We ran HSE12+SOC on ordered Hf1.5Zr3Ti1.5FeSe2 in P31m and found that its density of states within about 0.4 eV of the Fermi energy is 0.416 states/eV per atom.